Computed values

Compound & Case & Theory & Remark & Result \\
\hline
SiF$_3$-NHSiH$_3$ + HF reaction in water (Si–N bond breaking, silicon nitride cluster model) & 3 further explicit waters, etchant at 1 mol/L, associative path & ωB97M-V/SMD//B3LYP-D4 & this method missed its lab check & E$_{el}$(INT3, adduct) − E$_{el}$(separated reactants) -125.3 kJ/mol; electronic energy of the fourth transition state relative to the separated reactants (Si-N breaks and H transfer) -63.7 kJ/mol; electronic energy ΔE of the product complex referenced to the free reactants -126.8 kJ/mol \\
cleavage of the Ge–O bond by HCl in water for the Ge(OH)F$_2$-OGe(OH)$_3$ cluster model of GeO$_2$ & 3 further explicit waters, etchant at 1 mol/L, its parts already together, associative path & ωB97M-V/SMD//B3LYP-D4 & this method missed its lab check & E$_{el}$(INT3, adduct) − E$_{el}$(separated reactants) -80.0 kJ/mol; electronic energy of TS4 (Ge–O bond cleavage) relative to the separated reactants -61.2 kJ/mol; electronic energy ΔE of the product complex referenced to the free reactants -78.6 kJ/mol \\
the aqueous cleavage of the Ge-N bond of Ge(OH)3-NHGeH3 (a cluster model of germanium oxynitride) by F⁻ & 3 further explicit waters, etchant at 1 mol/L, associative path & ωB97M-V/SMD//B3LYP-D4 & this method missed its lab check & E$_{el}$(INT3, adduct) − E$_{el}$(separated reactants) -50.5 kJ/mol; electronic energy of TS4 (Ge–N bond cleavage) relative to the separated reactants -32.5 kJ/mol; electronic energy ΔE of the product complex referenced to the free reactants -76.9 kJ/mol \\
reaction in which aqueous H$_2$O$_2$ retains its O–O bond while splitting the Ti–N bond of a Ti(OH)$_3$-NH$_2$ cluster mimicking an oxidized titanium nitride surface & 3 further explicit waters, etchant at 1 mol/L, a path on which the metal first binds the new group & ωB97M-V/SMD//B3LYP-D4 & this method missed its lab check; includes the metal's uptake of water; the metal may hold too few waters & electronic energy of the third intermediate relative to the separated reactants (with the bond whole and a new group other than water on the metal) -120.7 kJ/mol; electronic energy of TS4 (Ti–N bond cleavage) relative to the separated reactants -53.0 kJ/mol; electronic energy ΔE of the product complex referenced to the free reactants -105.1 kJ/mol \\
hydrolytic Si–O cleavage facilitated by aqueous H$_2$PO$_4$⁻ in a Si(OSiH$_3$)$_2$F-OSiH$_3$ cluster representing SiO$_2$ & 3 further explicit waters, etchant at 1 mol/L, associative path & ωB97M-V/SMD//B3LYP-D4 & this method missed its lab check & E$_{el}$(INT3, adduct) − E$_{el}$(separated reactants) -16.7 kJ/mol; electronic energy of TS4 (Si–O bond cleavage) relative to the separated reactants -14.1 kJ/mol; electronic energy ΔE of the product complex referenced to the free reactants -32.3 kJ/mol \\